## MnTe5F [P-1]
rev-vdW-DF2 results
magnetic moment: 0.6 Bohr magnetons per atom

## Na$_2$VS$_2$F [No. 12], P = 16 GPa
HSE06 results
remark: doubtful: it relaxed to a cell whose proportions differ from the given one's by over 8%
magnetic moment: 0.0 Bohr magnetons per atom

## cubic Mn$_3$Ga [No. 225], ε$_{biax}$ = +1% in the (111) plane
r2SCAN results
magnetic moment: 0.9 Bohr magnetons per atom
experiment: Mn3Ga (cubic D0_3, Fm-3m): saturation moment per atom 0.133 μB (film, 300 K, on V-buffered MgO, possible atomic disorder)

## CaRuPb2O6 [R-3], R-3 order with 57% unlike pairs
HSE06 results
magnetic moment: 0.2 Bohr magnetons per atom

## Co$_6$Sn$_5$Al [No. 65]
r2SCAN+rVV10 results
magnetic moment: 0.4 Bohr magnetons per atom

## FePt$_6$Ni [No. 123]
PBEsol results
magnetic moment: 0.2 Bohr magnetons per atom

## Fe$_3$Pd$_5$ [No. 123], -2.4% strain applied along the [100] axis
r2SCAN results
magnetic moment: 1.4 Bohr magnetons per atom

## EuCd2 [Imma]
PBEsol+SOC results
magnetic moment: 2.3 Bohr magnetons per atom

## FePt$_2$Ni [No. 123], applied [110]–[001] shear of +2.25%
r2SCAN results
magnetic moment: 1.3 Bohr magnetons per atom

## Co3Ni3Cu [Cm]
PBEsol results
magnetic moment: 1.0 Bohr magnetons per atom

## ZrRuMnAl [F-43m], +1.6% uniaxial strain along [001]
LDA results
magnetic moment: 0.5 Bohr magnetons per atom

## Co$_6$Pd$_2$Sn$_3$Sb [No. 25]
LDA results
magnetic moment: 0.3 Bohr magnetons per atom

## MnCoPdAu$_6$ [No. 8]
PBEsol results
magnetic moment: 0.7 Bohr magnetons per atom

## WCo$_5$ [No. 65]
BLYP results
magnetic moment: 0.6 Bohr magnetons per atom

## Co$_4$Pt$_5$Cu [No. 123]
HISS results
magnetic moment: 1.0 Bohr magnetons per atom

## MnCu$_3$Te$_4$ [No. 215]
HSE06 results
magnetic moment: 0.3 Bohr magnetons per atom